First-principles data

Q: What does LDA on r²SCAN+rVV10 geometries give for a shorted capacitor of polar (Pca21) Hf0.5Zr0.5O2 (111) between Pt(111) electrodes (6 cation planes thick, ordered alloy, fcc Pt strained to fit the film, abrupt single-domain model, polarization counted from cubic fluorite, with Al in place of all the outermost cations and 1/2 O removed for each outermost cation at its top interface, polarized toward the top interface) (remark: not checked against measurements; an electrode reconstructed; an electrode reconstructed in the reference capacitor)?
A: The top-interface n-type SBH change from its stoichiometric value is 0.44 eV.

Q: What does r2SCAN meta-GGA give for a Ni_Ga center in GaAl₃P₄ (space group P4̄3m) (an ordered alloy)?
A: The Q_Bader(Ni), q = 0 is 0.48 e, the Q_Bader(Ni), q = -1 is 0.47 e and the Q_Bader(Ni), q = -2 is 0.28 e.

Task: estimate the HSE06 ΔSCF on r²SCAN+rVV10 geometries result for an N atom (bonded to H, C and Si) of intact adsorbed SiH2(NHtBu)2 on bare Si(100), with buckled dimers (p(2×2)) (coverage 0.42 per nm²) (remark: not checked against measurements; at best metastable, as a reacted form is lower).
Answer: core-level N 1s binding-energy shift (relative to N bonded to H, C and Si in gaseous SiH2(NHtBu)2) -0.16 eV

Task: estimate the B2GP-PLYP-D3(BJ)//ωB97X-D3(BJ) result for the gas-phase dissociative ionization e⁻ + SbMe2(NiPr2) → SbMe2 + NiPr2⁺ (rearranged) + 2 e⁻ (remark: not checked against measurements).
Answer: thermodynamic energy threshold E_thr at 0 K 6.81 eV